First-principles data

| compound | case | method | remark | cross section at the 1st of 2 maxima in the O K-edge NEXAFS spectrum [Mb] | O K-edge XAS peak cross-section (peak 2 of 2) [Mb] |
|---|---|---|---|---|---|
| amorphous InGaZnO4 (cooled at 3 K/ps) | O atom (neighbours Ga at 1.82 Å (which has 4 O), Zn at 1.98 Å (5 O), Zn at 2.03 Å (4 O), In at 2.24 Å (6 O); 2.3 Å from the defect) at an O vacancy (charge +2; the missing O was bonded to 2 Ga and 2 Zn; nearest metals Ga at 2.1 Å, Zn at 2.2 Å, Zn at 2.3 Å, Ga at 2.3 Å and In at 3.4 Å), 1 eV broadening, energy scale calibrated to ZnO's measured peak | r2SCAN with half a core hole | not checked against measurements; a learned potential made the glass | 1.00 | 0.92 |